{"compound": "the aqueous cleavage of the Si-O bond of Si(OH)3-OZr(OH)3 (a cluster model of a silicate of Zr) by OH⁻", "system": "3 further explicit waters, etchant at 1 mol/L, an alternative to the lowest path found, associative path", "method": "ωB97M-V/SMD//B3LYP-D4", "remark": "this method missed its lab check; the metal has fewer neighbors than in many solids, so may react far more easily than its film; the metal may hold too few waters; forms with a further bridge, which can be much lower, were left out", "largest free energy barrier at 25 °C measured from the reactants or any preceding minimum [kJ mol⁻¹]": 77.6}
{"compound": "In-O hydrolysis step in acidic wet etching of In2O3 (modeled by the In(OH)2(H2O)-OIn(OH)2(H2O) cluster) with aqueous H3O⁺", "system": "reactants plus 3 explicit H2O, etchant conc. 1 M, hydrolysis route", "method": "ωB97M-V/SMD//B3LYP-D4", "remark": "this method missed its lab check; the metal has fewer neighbors than in many solids, so may react far more easily than its film; the metal may hold too few waters; ωB97M-V's barriers on metals are below measured ones; forms with a further bridge, which can be much lower, were left out", "largest free energy barrier at 25 °C measured from the reactants or any preceding minimum [kJ mol⁻¹]": 51.9, "log10 of the pseudo-first-order Eyring rate constant per bond in s⁻¹ at 25 °C and 1 mol/L etchant": 3.7}
{"compound": "reaction in which H2O2 oxidises the Ge–Ge bond of the germanium model fragment Ge(OH)3-GeH3 in an aqueous medium", "system": "3 extra explicit H2O, [etchant] = 1 M, multistep oxidation pathway", "method": "LC-ωPBE-D3(BJ)/SMD//B3LYP-D4", "remark": "this method missed its lab check; ωB97M-V's barriers for Ge and SiGe are far above those from measured etch rates", "largest free energy barrier at 25 °C measured from the reactants or any preceding minimum [kJ mol⁻¹]": 147.6, "log10 of the pseudo-first-order Eyring rate constant per bond in s⁻¹ at 25 °C and 1 mol/L etchant": -13.1}
{"compound": "HF-assisted Si-O hydrolysis step in aqueous etching of SiO2 (modeled by the Si(OH)F2-OSiH3 cluster)", "system": "with 3 extra explicit water molecules and 1 M etchant, via an associative route other than the lowest route identified", "method": "PBE0-D3(BJ)/SMD//B3LYP-D4", "remark": "this method missed its lab check", "largest free energy barrier at 25 °C measured from the reactants or any preceding minimum [kJ mol⁻¹]": 57.1}